formula & space group & method & result & measured \\
\hline
Bi2Ge3Se6 & Cm & r2SCAN+D4 & calculated density 6.46 g/cm3; decomposition energy (negative if stable) 39 meV atom⁻¹ & - \\
lead monoselenide (PbSe) & Cmcm, no. 63 & vdW-DF-cx & calculated density 8.53 g/cm3; decomposition energy (negative if stable) 39 meV atom⁻¹ & PbSe (Fm-3m): density 8.1 g/cm³ (300 K) \\
MgBaSi & P4/nmm, no. 129 & GGA-PBEsol & calculated density 3.85 g/cm3; N(E$_F$) 0.11 per eV per atom & density 3.76 g/cm³ (anti-PbFCl type, from cell volume, X-ray) \\
TaSbO4F2 & Pnma & r2SCAN+rVV10 & calculated density 5.79 g/cm3; decomposition energy (negative if stable) 28 meV atom⁻¹; E$_{coh}$ 5.56 eV/atom & - \\